Q: What does PBEsol give for orthorhombic PdAuSn8 [#21] (-1.5% biaxial strain in the (001) plane) (remark: doubtful)?
A: The near-Fermi-level density of states (DOS, window half-width ≈ 0.2 eV) is 0.436 states/eV per atom and the E(ε) − E(0) is 3.860 meV atom⁻¹.

Task: estimate the PBE result for a freestanding sheet of TiTe2 (remark: doubtful).
Answer: near-Fermi-level density of states (DOS, window half-width ≈ 0.2 eV) 0.488 states/eV per atom

Q: What does WC give for hexagonal Co2Au [#194] (at 6 GPa)?
A: The near-Fermi-level density of states (DOS, window half-width ≈ 0.2 eV) is 1.491 states/eV per atom, the spin polarization ratio near the Fermi energy is -78.78 % and the maximum atom-resolved spin moment is 1.811 Bohr magnetons.

Q: What does PBEsol give for tetragonal TaVSe5 [#107] (at 1 GPa)?
A: The near-Fermi-level density of states (DOS, window half-width ≈ 0.2 eV) is 0.652 states/eV per atom.